[r2SCAN+rVV10] NiMnS4 (space group Imma) (remark: not the ground state): density of states within about 0.4 eV of the Fermi level = 0.272 states/eV per atom, spin polarisation near the Fermi level = -6.65 %, largest spin moment on one atom = 3.006 μB
[LDA] Ga4SeS3 (space group P-6m2), Si substituting for Ga (site 3 of 4), on 1 of 32 sublattice sites: theoretical widest gap near the Fermi level = 0.975 eV, theoretical gap between filled and empty levels = 0.000 eV